{"compound": "cubic gallium phosphide", "system": "palladium atom occupying a gallium lattice site, charge 0, spin 3/2, about Td symmetry, nucleus: Ga with 4 P at 2.36 to 2.37 Å, 3.84 Å from the atom with the most spin, mean of 12 alike", "method": "DD-PBE0 on HSE06 geometries", "remark": "the ground state is unsure", "spin-up minus spin-down electron count in the atom's Voronoi cell [electrons]": 0.021}
{"compound": "interstitial O near the interfaces of ZrO₂ over SiO₂ on Si(001)", "system": "6.5 Å into the Si from interface 1, the upper (001) face of Si against SiO2, bonded to 2 Si at charge 0", "method": "HISS", "remark": "one site in one model; shallow levels aren't counted", "stable defect charge state q from VBM to CBM of Si [e]": 0.00}
{"compound": "Al₂O₃(11̄02) (α phase, clean surface)", "system": "ordered monolayer of the thiol C18H38S (R-SH → RS* + H*, R = octadecyl, H* on a surface anion), 4.11 molecules per nm², 1 per cell", "method": "BEEF-vdW on rev-vdW-DF2 geometries", "remark": "this kind of calculation missed its lab check; such changes were mostly too negative", "ΔWF upon coating (vacuum-level offset, band bending not included) [eV]": 0.32}
{"compound": "Si₂H₆* dissociation to 2 SiH₃* on Mo(321) pre-covered with 5.4 Si atoms/nm²", "system": "1.11 nm² cell", "method": "RPBE//rev-vdW-DF2", "remark": "an adsorbate has partly split; it may split as it lands; the barrier may be far too high, as the top wasn't joined to the reactant; no saddle, as the path falls straight to the products; further bonds break past the saddle", "ΔE_max of the proposed path vs. adsorbed reactant [eV]": 0.79}
{"compound": "clean Ru(0001)", "system": "ordered monolayer of the thiol C6HF5S (R-SH → RS* + ½ H2, R = pentafluorophenyl), 3.97 molecules per nm², 2 per cell", "method": "optB88-vdW on rev-vdW-DF2 geometries", "remark": "not checked against measurements; noisy by about 0.05 eV", "surface work function prior to functionalisation [eV]": 5.32}
{"compound": "InP", "space_group": "F-43m", "system": "Mn on In's site at the In core of the 90° Shockley partial, Burgers vector 1/6⟨112⟩, line along ⟨110⟩, glide plane (111), core structure: glide set, with the double-period reconstruction, one defect per 16.7 Å of line", "method": "HSE06 on r2SCAN geometries", "remark": "the same calculation in r2SCAN missed its lab check in Si; includes the potential of a charged line, which depends on the cell", "binding energy to the dislocation, positive if they attract, Fermi level 64% of the way up the gap, charge +1 at the core and -1 in the bulk [eV]": 0.50, "Eb to the dislocation (q = +1, Eb > 0 attractive) [eV]": 2.16, "Eb to the dislocation (q = -1, Eb > 0 attractive) [eV]": -0.30}
{"compound": "the reaction Al(C2H5)2(EtCp)* → Al(C2H5)2* + (EtCp)* on Al/Ru-terminated RuAl(110)", "method": "r2SCAN+rVV10//rev-vdW-DF2", "remark": "the same calculation in rev-vdW-DF2 missed its lab check; an adsorbate's ring lies on the surface, and has nearly left its metal; the slab's lower magnetic state isn't used", "energy barrier for the surface reaction from the adsorbed initial state [eV]": 0.24}
{"compound": "AlSb (F-43m) with Be on 3.12% of the Al sites (5.4×10²⁰ cm⁻³)", "system": "periodic array of neutral dopants, at the undoped r2SCAN+rVV10 lattice, no spin-orbit coupling", "method": "LAK on r2SCAN geometries", "remark": "the same calculation in HSE06 missed its lab check", "optical m* (undoped host, RBA, same hole density p) [mₑ]": 0.421, "unscreened plasma energy of the undoped host in the rigid-band approximation at the same hole concentration [eV]": 1.32}
{"compound": "polar orthorhombic (Pca21) HfO₂ with Al on 12.5% of the cation sites and W on 6.25% of the cation sites", "system": "stress-free, one quasi-random Hf26Al4W2O64 cell, uniform polarization reversal through the tetragonal structure", "method": "GGA-PBEsol", "remark": "the same calculation in r2SCAN+rVV10 missed its lab check; probably an upper bound; the tetragonal structure is distorted; real films switch at far lower fields", "intrinsic switching field from the maximum slope of the energy path, forward [MV/cm]": 14.5, "Ec (intrinsic, max. path slope, backward) [MV/cm]": 22.2}
{"compound": "metal–ferroelectric–metal stack (P4mm PbTiO₃ (001) film, IrO₂ (110) electrodes with O termination, short-circuited)", "system": "11 cation planes thick, ending in TiO2, rutile IrO2 strained to fit the film, abrupt single-domain model", "method": "PBEsol on r2SCAN+rVV10 geometries", "remark": "not checked against measurements; an electrode reconstructed; a band edge is near the Fermi level in r2SCAN+rVV10, so carriers may spill into the film", "out-of-plane electric field in the film (negative when opposite to the polarization) [MV/cm]": -2.0}
{"compound": "amorphous InGaZnO₄ slab bearing 6.9 OH per square nanometer of surface", "system": "band of the bend of OH bonded to Ga and In (the lower in wavenumber of 2 such; one mode per cell) at the reacting site after the step O-GaMe2* + H2O → O-GaMe(OH)* + CH4 (earlier: GaMe3 binds at O-H and loses Me as CH4), 1.2 nm² cell", "method": "rev-vdW-DF2", "remark": "such values missed their lab check in r2SCAN+rVV10; one small patch, and a learned potential made the glass; the product may have lower forms", "harmonic frequency [cm⁻¹]": 789}
{"compound": "hydroxylated m-HfO₂(1̄11) surface (OH coverage: 2.3 nm⁻² terminal, 2.3 nm⁻² bridging)", "system": "band of the Si-O stretch of O bonded to three Hf and Si (mixed with the Hf-O stretch of O bonded to Hf and Si; one mode per cell) at the reacting site after the step O-H* + Si(nPr)Cl3 → O-Si(nPr)Cl2* + HCl, 1.3 nm² cell", "method": "GGA-PBEsol", "remark": "such values missed their lab check in r2SCAN+rVV10; the product may have lower forms", "harmonic frequency [cm⁻¹]": 574}